First-principles data

adsorbate-free RuAl(110), ordered monolayer of the alcohol C12H26O (R-OH → RO* + ½ H2, R = dodecyl), coverage 3.99 molecules nm⁻², 1 per surface cell by optB88-vdW on rev-vdW-DF2 geometries (remark: not checked against measurements; r2SCAN+rVV10's magnetism here may be an artefact) → monolayer formation energy per molecule from the uncoated substrate and the vapor (negative values favorable) -2.47 eV